{"formula": "Fe9Co7", "sg": "Pm-3m", "xc": "r2SCAN", "rigidity modulus [GPa]": 121, "Young's modulus [GPa]": 304}
{"formula": "Mg₂NiO₃", "sg": "C2/m, no. 12", "xc": "r²SCAN+U+rVV10", "rigidity modulus [GPa]": 129, "Young's modulus [GPa]": 314}
{"formula": "ordered In₀.₅Ga₀.₅As₀.₅P₀.₅", "sg": "R3m, no. 160", "xc": "r2SCAN", "rigidity modulus [GPa]": 39, "Young's modulus [GPa]": 100}
{"formula": "AgNb2Se4", "sg": "P3m1", "xc": "r2SCAN", "rigidity modulus [GPa]": 23, "Young's modulus [GPa]": 58}
{"formula": "AuSi₁₅C₁₆", "sg": "I4̄3m, no. 217", "xc": "r2SCAN", "rigidity modulus [GPa]": 180, "Young's modulus [GPa]": 424}
{"formula": "Cs₂MnF₅", "sg": "P4/mmm, no. 123", "xc": "r²SCAN+U", "rigidity modulus [GPa]": 13, "Young's modulus [GPa]": 33}
{"formula": "berlinite-type BPO₄", "xc": "r²SCAN+rVV10", "rigidity modulus [GPa]": 90, "Young's modulus [GPa]": 208}
{"formula": "AuSbSO₂F₆", "sg": "P2₁/c, no. 14", "xc": "r2SCAN", "rigidity modulus [GPa]": 4, "Young's modulus [GPa]": 10}
{"formula": "Li₃Cu₂Zn₄", "sg": "P3̄m1, no. 164", "xc": "r²SCAN+rVV10", "rigidity modulus [GPa]": 37, "Young's modulus [GPa]": 95}
{"formula": "GaO", "sg": "Imm2, no. 44", "xc": "r²SCAN+rVV10", "rigidity modulus [GPa]": 43, "Young's modulus [GPa]": 107}
{"formula": "Tb₃Ni₆Al₂", "sg": "Im3̄m, no. 229", "xc": "r2SCAN", "rigidity modulus [GPa]": 54, "Young's modulus [GPa]": 139}
{"formula": "AcZnGa₃", "sg": "I4mm, no. 107", "xc": "r²SCAN+rVV10", "rigidity modulus [GPa]": 44, "Young's modulus [GPa]": 111}
{"formula": "Ag₂CdSiTe₃Se", "sg": "Cm, no. 8", "xc": "r2SCAN", "rigidity modulus [GPa]": 15, "Young's modulus [GPa]": 39}
{"formula": "CsAgZrTe₃", "sg": "P2₁/m, no. 11", "xc": "r²SCAN+rVV10", "rigidity modulus [GPa]": 13, "Young's modulus [GPa]": 33}
{"formula": "LiScTe₂", "sg": "P3̄m1, no. 164", "xc": "r2SCAN", "rigidity modulus [GPa]": 25, "Young's modulus [GPa]": 62}
{"formula": "Mn₂NbS₆", "sg": "R3̄, no. 148", "xc": "r²SCAN+rVV10", "rigidity modulus [GPa]": 26, "Young's modulus [GPa]": 63}
{"formula": "TiNb₂C", "sg": "C2/m, no. 12", "xc": "r2SCAN", "rigidity modulus [GPa]": 63, "Young's modulus [GPa]": 169}
{"formula": "SrCaHf7O16", "sg": "R3", "xc": "r2SCAN", "rigidity modulus [GPa]": 98, "Young's modulus [GPa]": 252}
{"formula": "CrMnB3", "sg": "Cmcm", "xc": "r2SCAN", "rigidity modulus [GPa]": 202, "Young's modulus [GPa]": 470}
{"formula": "Zr₂PTe", "sg": "R3m, no. 160", "xc": "r2SCAN", "rigidity modulus [GPa]": 62, "Young's modulus [GPa]": 156}
{"formula": "PbLa₃I₃", "sg": "I4₁32, no. 214", "xc": "r²SCAN+rVV10", "rigidity modulus [GPa]": 16, "Young's modulus [GPa]": 41}
{"formula": "Li₂C₂H₂N₁₀·3H₂O", "sg": "P1̄, no. 2", "xc": "r²SCAN+D4", "rigidity modulus [GPa]": 12, "Young's modulus [GPa]": 32}
{"formula": "AgMg₂GaS₄", "sg": "Pmn2₁, no. 31", "xc": "r²SCAN+rVV10", "rigidity modulus [GPa]": 20, "Young's modulus [GPa]": 54}
{"formula": "Aurivillius-phase CaBi₂Ta₂O₉", "sg": "Cmc2₁, no. 36", "xc": "r²SCAN+rVV10", "rigidity modulus [GPa]": 68, "Young's modulus [GPa]": 162}